Simulation summary

According to HSE06, an O vacancy holding two H in amorphous In-Ga-Zn oxide (In:Ga:Zn = 3:1:1) (E_F = E_C, 8 sampled sites capable of trapping electrons) (remark: a learned potential made the glass; not checked against measurements) has a share of sites whose stable charge is +2 of 100 %.